Calculated properties

A Si atom (bonded to 4 O at 1.62 to 1.64 Å; 2.8 Å from the defect's centre; 3.7 Å into the amorphous SiO2 from the other interface) at an O vacancy (charge +2; 5.1 Å into the amorphous SiO2 from the interface) in a stack of SiO2/Si3N4 stack was studied in HSE06 (remark: one small model of the interface), where its IAO-derived net atomic charge q(Si) in the ground state equals 1.84 e. The etch step (*F)(*NH)AlF2 → the surface without it + AlF3(g) (AlF3 leaving; once the site has reacted with 3 HF) on pristine AlN(10-10) (0.93 nm² slab model) was studied in r2SCAN+rVV10 (remark: not checked against measurements; it's only for a move to another site; the initial surface has a lower form), where its ΔE (adsorbed products, before desorption) equals -1.18 eV. Within ωB97M-V//ωB97X-D3(BJ), the gas-phase metathesis reaction Ti(CH3CH(CH3)O)4 + BH3 ⟶ TiH(CH3CH(CH3)O)3 + BH2OCH(CH3)2 (remark: not checked against measurements) is found to have an enthalpy change from reactants to products at 298 K of -12.2 kJ/mol, a ΔG_rxn (100 °C, 1 bar) of -27.0 kJ/mol, a ΔG_rxn (200 °C, 1 bar) of -31.6 kJ/mol, a ΔG_rxn (300 °C, 1 bar) of -36.2 kJ/mol and a ΔG_rxn (400 °C, 1 bar) of -40.9 kJ/mol. rock salt AlN with In on 4.17% of the cation sites and Y on 4.17% of the cation sites (stress-free, one quasi-random Al44In2Y2N48 cell) was studied in r2SCAN+rVV10, where its ECN of Al equals 5.9, its mean interatomic distance from Al to its bonded neighbors equals 2.037 angstrom, its ECN of Y equals 6.0, its mean interatomic distance from Y to its bonded neighbors equals 2.224 angstrom, its ECN of In equals 6.0 and its mean interatomic distance from In to its bonded neighbors equals 2.184 angstrom. Within DD-r2SCAN, C on O's site next to Sr on Hf's site in monoclinic HfO2 in P21/c (in its lowest form at each charge) (remark: the supercell may bias an open shell's anisotropy; not checked against measurements) is found to have a lowest eigenvalue of the elastic dipole tensor in charge state -1, with the Fermi level at the VBM (positive for lattice expansion) of 13.4 eV, an intermediate principal value of the elastic dipole tensor (positive = expansive) for charge state -1, Fermi level at the VBM of 24.8 eV and a highest elastic dipole principal value for the defect with charge -1, Fermi level at the top of the valence band (expansion positive) of 33.4 eV. a short-circuited Pt(111)/wurtzite Al0.67Sc0.33N(0001)/Pt(111) capacitor (8 cation planes thick, ordered alloy with zigzag chains of the rarer cation, fcc Pt strained to fit the film, abrupt single-domain model, with Hf in place of all the outermost cations at its top interface, polarized toward the top interface) was studied in TASK on r2SCAN+rVV10 geometries (remark: the same calculation in HSE06 missed its lab check), where its φBn at the interface where P points from the electrode into the film equals 2.06 eV, its electron Schottky barrier height with polarization pointing toward the interface equals 1.38 eV, its hole injection barrier at the electrode from which the polarization points away equals 1.62 eV and its φBp at the interface where P points from the film into the electrode equals 2.30 eV. Within r2SCAN on HSE06 geometries, the point defect Tc_Ge in rutile germanium oxide in #136 (charge -1, spin 1, about D2h symmetry, nucleus: Ge with 6 O at 1.83 to 1.93 Å, 2.9 Å from the atom with the most spin, mean of 2 alike) (remark: the isotropic part lacks core polarization) is found to have an a_iso(⁷³Ge) of 5.86 MHz and an anisotropic ⁷³Ge hyperfine coupling constant b (A∥ = a + 2b) of 0.10 MHz. An O atom (bonded to 2 Ga and 1 Zn; to 1 In, 2 Ga and 1 Zn without the defect; 2.82 Å from the defect) at interstitial H (charge -1; as H on metal; nearest metals Ga at 1.6 Å, In at 1.9 Å, Ga at 2.9 Å, In at 3.3 Å and Ga at 3.4 Å) in amorphous phase of In-Ga-Zn-O with 2:3:1 cation stoichiometry was studied in HSE06 on r2SCAN geometries (remark: such values missed their lab check; a learned potential made the glass; usually not the lowest form at this charge; includes a lasting rearrangement of the glass), where its oxygen-17 quadrupolar coupling C_Q equals 4.27 MHz. Ir(EtCp)(cod) adsorbed on Ir(211) precovered with 7.7 CO per nm² (1.82 nm² cell, cod: 1,5-cyclooctadiene) was studied in RPBE//rev-vdW-DF2 (remark: the same calculation in rev-vdW-DF2 missed its lab check on clean surfaces), where its E_ads (negative if bound) equals 0.78 eV. An N atom (in C6H16HfN2; bonded to 2 C and Hf, and to Zr of the surface) of the adsorbed product of the step O-H* + O-Hf(NEtMe)3* → (O)2Hf(NEtMe)2* + HNEtMe (earlier: Hf(NEtMe)4 binds at O-H and loses NEtMe as HNEtMe) on hydroxylated monoclinic ZrO2(-111), with 4.5 bridging OH per nm² (coverage 0.75 per nm²) was studied in HSE06 ΔSCF on r2SCAN+rVV10 geometries (remark: its lab check passed, but had no case like this; the product may have lower forms), where its binding energy Eb of the nitrogen 1s level with respect to the vacuum level of the surface without adsorbates (calibrated to one measured line) equals 402.53 eV. Within HSE06 on r2SCAN+rVV10 geometries, a t-Hf0.5Zr0.5O2 (001) slab in vacuum (P42/nmc, 6 cation layers) (clean film at a biaxial strain of +1.5%, Hf planes alternating with Zr planes, indexed to a 3.6 × 3.6 × 5.2 Å bulk cell) (remark: this method missed its lab check; it may have no barrier to the lower form; only metastable; the k-mesh can miss a band edge) is found to have an ionisation energy I from bulk Ev (mean of top and bottom faces) of 8.66 eV. The band of the antisymmetric N-H stretch of weakly hydrogen-bonded NH2 bonded to Si (one mode per cell) at the reacting site after the step N-H* + Hf(NMe2)4 → N-Hf(NMe2)3* + HNMe2 on amorphous Si3N4 at surface coverages of 4.3 nm⁻² for NH2 and 4.3 nm⁻² for NH (A_cell = 1.2 nm²) was studied in PBEsol (remark: such values missed their lab check in r2SCAN+rVV10; one small patch, and a learned potential made the glass; the product may have lower forms), where its harm. freq. equals 3451 cm-1. Within harmonic transition-state theory on r2SCAN+rVV10//rev-vdW-DF2, adsorbed SiH3CH3 → adsorbed SiH2CH3 + adsorbed H on Co/Si-terminated CoSi(100) bearing 3.2 Me-amd ligands per nm² (1.56 nm² cell, Me-amd: N,N'-dimethylacetamidinate) (remark: the same calculation in rev-vdW-DF2 missed its lab check on clean surfaces' barriers; it may split as it lands; the layer has a lower arrangement that the search missed; the slab's lower magnetic state isn't used) is found to have a base-10 logarithm of the forward reaction rate constant in s⁻¹ at 200 °C of 5.7, a base-10 logarithm of the forward reaction rate constant in s⁻¹ at 300 °C of 6.9 and a base-10 logarithm of the forward reaction rate constant in s⁻¹ at 400 °C of 7.8. A vacancy of As next to interstitial H in CuAu-I ordered InGaAs2 in P-4m2 (In and Ga in alternate (001) planes (the real alloy is mostly random), charge +2, C2v symmetry) was studied in HSE06 at r2SCAN's lattice (remark: the structure may be metastable in r2SCAN), where its mean H–In distance over 2 neighbors of the defect H atom in a 64-site cell with one k-point equals 2.020 angstrom. The Mg_Si-P_C associate in 4H-carborundum in #186 (4H polytype, charge +1, spin 1, on the quasi-cubic site of C and the quasi-cubic site of Si, about Cs symmetry, nucleus: Si with 4 C at 1.86 to 1.92 Å, 1.89 Å from the atom with the most spin, mean of 2 alike) was studied in r2SCAN on HSE06 geometries, where its net unpaired spin inside the atomic Voronoi polyhedron equals 0.009 electrons. gaseous Mo(CO)5(PF3) (name: pentacarbonyl(trifluorophosphine)molybdenum) was studied in binary-encounter-Bethe (BEB) theory on G0W0 levels//ωB97X-D3(BJ) (remark: not checked against measurements), where its electron-impact total ionization cross section (TICS) at 70 eV equals 25.6 Å², its electron-impact total ionization cross section (TICS) at 100 eV equals 26.2 Å², its electron-impact total ionization cross section (TICS) at 200 eV equals 22.5 Å², its electron-impact total ionization cross section (TICS) at 500 eV equals 14.1 Å² and its electron-impact total ionization cross section (TICS) at 1000 eV equals 8.77 Å². Within r2SCAN+rVV10, the ligand transfer F* + TiCl4 → Cl* + TiFCl3, which hands Cl to a top Al atom (originally bonded to 3 O and 3 F; already with 2 Cl in place of as many F) on fluorinated α-Al2O3 (0001) surface with an F coverage of 15.3 nm⁻² (A = 1.37 nm² per surface cell) is found to have a zero-point energy correction to the pre-reaction adsorption energy of 0.01 eV. The N_O-N_O associate in zirconium orthosilicate in #141 (charge -1, spin 1/2, about C1 symmetry, nucleus: N with 1 Si at 1.71 Å and 2 Zr at 2.16 to 2.26 Å, part of the defect and with the most spin) was studied in r2SCAN on HSE06 geometries (remark: this charge is never the stable one; in a test radical the isotropic part was over 25% off the all-electron value), where its isotropic ¹⁴N hfcc equals 43.2 MHz and its dipolar hyperfine coupling T of ¹⁴N (A∥ = A_iso + 2T) equals 34.2 MHz. H_O in a-GaSnO (Ga:Sn = 1:1) was studied in HSE06 (relaxed in HSE06) (remark: a learned potential made the glass; not checked against measurements; leaves out levels buried in the valence band; some of its traps are shallow in r2SCAN, and may ionise in a larger cell), where its σ(occupied KS defect level) over sites, q = -1 equals 0.30 eV. Within r2SCAN on HSE06 geometries, Ni on La's site in hexagonal La2O3 in P-3m1 (charge 0, spin 3/2, about C3v symmetry, nucleus: O with 1 Ni at 1.86 Å and 3 La at 2.53 to 2.59 Å, 1.86 Å from the atom with the most spin, mean of 3 alike) (remark: in a test radical the isotropic part was over 25% off the all-electron value) is found to have an isotropic part of the ¹⁷O hyperfine tensor of -19.4 MHz and an axial component of the ¹⁷O hyperfine tensor, (A∥ − A_iso)/2 of 6.27 MHz. dissociation of adsorbed WO2Cl2 into WO2Cl* and Cl* on Si-terminated WSi2(112) (tetragonal phase) bearing 4.0 N(CH3)2 per nm² (lateral cell area: 1.24 nm²) was studied in harmonic transition-state theory on optB88-vdW//rev-vdW-DF2 (remark: the same calculation in rev-vdW-DF2 missed its lab check on clean surfaces' barriers; the surface itself rearranges; the layer rearranges into a higher form than its reference, and a lower one may exist; the saddle has no imaginary mode on a rigid slab; may be too fast, as any rise to the separated fragments isn't counted), where its base-10 logarithm of the forward reaction rate constant in s⁻¹ at 200 °C equals 4.1, its base-10 logarithm of the forward reaction rate constant in s⁻¹ at 300 °C equals 5.6 and its base-10 logarithm of the forward reaction rate constant in s⁻¹ at 400 °C equals 6.6. SiH2I2 + (CH3)3CNH2 → SiHI2NHC(CH3)3 + H2 (gas-phase protonolysis) was studied in PW6B95-D3(BJ)//ωB97X-D3(BJ) (remark: the same calculation in ωB97M-V missed its lab check on activation energies), where its enthalpic barrier at 298 K from infinitely separated reactants along the singlet reaction path equals 126.4 kJ/mol. the Mn_Ti–V_O defect dipole at a (100) 180° ferroelectric domain wall in tetragonal BaTiO3 (pseudomorphic to SrTiO3 in a and b, two-site defect carrying charge 0 at (0.5, 0.5, 0.5) and (0.5, 0.5, 0) in the high-symmetry nonpolar cell, 1 per 65 Å² of DW, motion in the flat-wall approximation) was studied in r2SCAN on r2SCAN+rVV10 geometries (remark: not checked against measurements; one structure has almost no gap; the defect partly reverses its neighbours), where its energy barrier for the domain wall to step through the defect in the easier direction equals 0.127 eV, its Eb (wall step through the defect, harder direction) equals 0.146 eV, its ΔE_barrier for the DW to pass the defect, overall, easier direction equals 0.390 eV and its overall migration barrier of the domain wall past the defect in the harder direction equals 0.391 eV. An O atom (bonded to 2 Ga and 1 Zn; 3.79 Å from the defect) at interstitial H (charge -1; as a hydroxyl; nearest metals Ga at 2.3 Å, Ga at 2.4 Å, Ga at 2.6 Å, Zn at 2.7 Å and Ga at 3.1 Å) in gallium zinc oxide (amorphous, 5 Ga per 1 Zn) was studied in r2SCAN (remark: not checked against measurements; a learned potential made the glass; metals trap two of the electrons; without the cell's charged background, about 0.2 eV higher per unit of positive charge; with the core hole its sign may differ), where its O 1s binding energy shift in the initial-state approximation, relative to the O mean in the pristine film equals -0.45 eV and its initial-state O 1s core-level binding energy shift relative to the same atom in the defect-free structure equals -0.50 eV. A Ga atom (bonded to 4 O at 1.83 to 1.84 Å) in amorphous In-Ga-Zn oxide (In:Ga:Zn = 1:2:1) (defect-free, quenched sample 8) was studied in r2SCAN (remark: such values missed their lab check; a learned potential made the glass; the sign means little, as η is near 1), where its gallium-71 quadrupolar coupling C_Q equals -3.4 MHz and its ηQ equals 0.98. Within r2SCAN+rVV10, Sr on Ge's site in cristobalite-like GeSe2 in I-42d is found to have a Sr–Se nearest-neighbour bond length for charge -2 of 2.92 angstrom and a strontium displacement from the lattice site in the -2 charge state of 0.08 angstrom. The point defect Pt_Ti in rutile titania in #136 (charge +2, spin 1, about C1 symmetry, nucleus: Ti with 6 O at 1.81 to 2.14 Å, 2.14 Å from the atom with the most spin, mean of 2 alike) was studied in DD-PBE0 on HSE06 geometries (remark: hardly checked against measurements for such a metal), where its isotropic part of the ⁴⁷Ti hyperfine tensor equals 1.07 MHz and its A_dip(⁴⁷Ti) (A∥ = A_iso + 2A_dip) equals -0.09 MHz. Within transition-state theory with Eckart tunneling on ωB97M-V//ωB97X-D3(BJ), the vapor-phase addition reaction between Ta((CH3)3CN)(N(CH3)2)3 and Si2H6 that yields Ta(SiH3NC(CH3)3)(N(CH3)2)3(SiH3) (remark: not checked against measurements; a lower saddle may exist; may be far slower at low pressure) is found to have a log₁₀[k∞(100 °C)/(cm³ molec⁻¹ s⁻¹)] of -33.6, a log₁₀[k∞(200 °C)/(cm³ molec⁻¹ s⁻¹)] of -29.8, a log₁₀[k∞(300 °C)/(cm³ molec⁻¹ s⁻¹)] of -27.4 and a log₁₀[k∞(400 °C)/(cm³ molec⁻¹ s⁻¹)] of -25.6. The band of the in-plane vibration of H bonded to three Mo (mixed with the up-and-down vibration of H bonded to three Mo; the 2nd highest in wavenumber of 3 such; one mode per cell) at the reacting site after the step SiH3* → SiH2* + H* (earlier: SiH4 dissociates at its bond to H) on clean Mo(110) surface (A_cell = 1.1 nm²) was studied in r2SCAN+rVV10 (remark: not checked against measurements; the product may have lower forms), where its IR intensity per cell from the dynamic dipole normal to the surface equals 0.0 km/mol. In_B substitutional defect at a 30° Shockley partial with B core in boron monophosphide in #216 (Burgers vector 1/6⟨112⟩, line along ⟨110⟩, glide plane (111), core structure: glide set, with its core atoms paired along the line, one defect per 12.8 Å of line) was studied in r2SCAN (remark: this method missed its lab check in Si), where its dislocation binding energy of the defect with charge 0, positive if attractive equals 1.27 eV. Within LDA, planar-constrained hexagonal h-AlN with 8.33% of the cations replaced by Mg and 8.33% by Ti (εxx = εyy = +1% referred to the wurtzite phase's (0001) plane, one SQS realization, Al40Mg4Ti4N48) (remark: not checked against measurements) is found to have a relative energy with respect to the wurtzite film of 213.0 meV per formula unit. the surface reaction Al(iPr-amd)(C2H5)2(a) → Al(C2H5)2(a) + iPr-amd(a) on a slab of Al-terminated Ni2Al3(10-11) (iPr-amd: N,N'-diisopropylacetamidinate) was studied in harmonic transition-state theory on optB88-vdW//rev-vdW-DF2 (remark: the same calculation in rev-vdW-DF2 missed its lab check on barriers; no saddle was found on the path), where its base-10 logarithm of the forward reaction rate constant in s⁻¹ at 200 °C equals 6.3, its base-10 logarithm of the forward reaction rate constant in s⁻¹ at 300 °C equals 8.0, its base-10 logarithm of the forward reaction rate constant in s⁻¹ at 400 °C equals 9.1, its log10(k_rev/s⁻¹) at 300 °C, per site at unit coverages equals 2.5 and its log10 of the reactive sticking coefficient at 300 °C equals 0.0.